Computed values

With r2SCAN, we obtain for ordered Mg₀.₅Zn₀.₅O in #33 a mean on site force constant (Mg) of 217 N/m, a mean on site force constant (Zn) of 178 N/m and a mean on site force constant (O) of 209 N/m.

With r2SCAN, we obtain for SrZrSiO₅ in #15 a formation energy of -3.43 eV/atom.

Calculations on plumbous oxide in #31 with r2SCAN+rVV10 yield an isochoric specific heat at 298 K of 0.200 J/(g K).

With r2SCAN+SOC, we obtain for holes in OsAl2 in I4/mmm (remark: The undoped crystal's own electrons and holes change the coefficient by 10 μV/K or more up to 10¹⁸ per cm³ at 600 K and up to 10¹⁹ at 900 K, and the second set's often at heavier doping and lower temperature too. Those values hang on the gap, and on giving electrons and holes the same relaxation time. HSE06 gives these bands a gap of 1.05 eV) a Seebeck coefficient at 300 K (doping 1e+18 per cm³) of 446 μV/K, a Seebeck coefficient at 300 K (doping 1e+19 per cm³) of 252 μV/K, a Seebeck coefficient at 300 K (doping 1e+20 per cm³) of 93 μV/K and a Seebeck coefficient at 300 K (doping 1e+21 per cm³) of 44 μV/K.

Calculations on chalcopyrite magnesium silicon diphosphide with r2SCAN yield an elastic constant (C11) of 129 GPa, an elastic constant (C12) of 54.2 GPa, an elastic constant (C13) of 66.3 GPa, an elastic constant (C33) of 89.0 GPa, an elastic constant (C44) of 56.4 GPa and an elastic constant (C66) of 43.0 GPa.

Calculations on negative charge carriers (e⁻) in BaSr₂Te₃ in #164 with HSE06+SOC yield a Seebeck coefficient at 600 K (doping 1e+18 per cm³) of -571 μV/K, a Seebeck coefficient at 600 K (doping 1e+19 per cm³) of -374 μV/K, a Seebeck coefficient at 600 K (doping 1e+20 per cm³) of -186 μV/K and a Seebeck coefficient at 600 K (doping 1e+21 per cm³) of -53 μV/K.

With r2SCAN+U, we obtain for Sr₂YMn₃O₈ in #123 (absolute temperature 300 K) a median free path (heat carriers) of 7.8 nm, a median speed (heat carriers) of 3.2 km/s and a median lifetime (heat carriers) of 3.1 ps.

Calculations on goethite (FeO(OH)) in Pnma (at 300 K) with r2SCAN+U yield a median free path (heat carriers) of 46 nm, a median speed (heat carriers) of 3.7 km/s and a median lifetime (heat carriers) of 11 ps.

Calculations on CuZnMnSnSe4 in I-4 (at 300 K) with r2SCAN+rVV10 yield a lattice thermal conductivity of 1.2 W/(m K), an isotopically pure lattice thermal conductivity of 1.2 W/(m K), a lattice thermal conductivity in 100 nm grains of 0.99 W/(m K), a lattice thermal diffusivity of 0.74 mm²/s, an isochoric heat capacity of 1.62 MJ/(m³ K) and a heat capacity weighted anharmonic linewidth percent of frequency of 3.6.

Calculations on BaAgGaF₆ in #149 with r2SCAN (remark: signs depend on the cell's orientation) yield a second-harmonic coefficient (d22) of 0.11 pm/V.

Calculations on TiMnCo₂ in #123 with PBEsol yield a resistivity at 300 K of 15.0 μΩ cm.

Calculations on Bi₄As₂S₃ in #164 with HSE06+SOC yield a undoped carriers of each sign (300 K) of 2e+18 per cm³, a undoped carriers of each sign (600 K) of 1.5e+19 per cm³ and a undoped carriers of each sign (900 K) of 4.1e+19 per cm³.